Calculated properties

| Compound | Symmetry | System | Method | Remark | Defect formation energy [eV] |
|---|---|---|---|---|---|
| zirconium niobium nitride Zr₃Nb₄N₇ | Cm, monoclinic | neutral Zr vacancy (V_Zr) (site 2 of 3), 42-atom simulation cell, with respect to the elemental phases | vdW-DF-cx | doubtful: it includes the strain energy of another functional's geometry | 3.19 |
| zirconium platinum silicide ZrPt₂Si₂ | P4/nmm, tetragonal | neutral Zr-on-Pt antisite (Zr_Pt) (5-fold site), 40-atom simulation cell, with respect to the elemental phases | MACE-MPA-0 (machine-learned potential) | doubtful | 2.49 |
| intermetallic Ca₄PdAg | P4/mmm, tetragonal | neutral Pd vacancy (V_Pd), 24-atom simulation cell, with respect to the elemental phases | revTPSS | doubtful: it includes the strain energy of another functional's geometry | 1.53 |
| Pb₃SnSSe₃ | Amm2, orthorhombic | neutral native Se interstitial (Seᵢ), 32-atom simulation cell, with respect to the elemental phases | r2SCAN | - | 1.39 |
| sodium palladium silicide NaPd₃Si₂ | Imm2, orthorhombic | neutral Si vacancy (V_Si) (site 1 of 2), 36-atom simulation cell, with respect to the elemental phases | r2SCAN+SOC | doubtful: it includes the strain energy of another functional's geometry | 1.95 |
| intermetallic CrRh₇ | Fm3̄m, cubic | neutral O at an interstitial site (Oᵢ), 32-atom supercell, Rh-rich conditions | r2SCAN | - | 1.10 |
| ordered In₀.₁₂₅Al₀.₈₇₅P₀.₁₂₅As₀.₈₇₅ | Cm, monoclinic | neutral H at an interstitial site (Hᵢ), 32-atom simulation cell, with respect to the elemental phases | r2SCAN | - | 2.06 |
| intermetallic TiCu₂Al | P2/m, monoclinic | neutral Al-on-Ti antisite (Al_Ti), 36-atom simulation cell, with respect to the elemental phases | PET-OMAD-S (machine-learned potential) | - | -0.48 |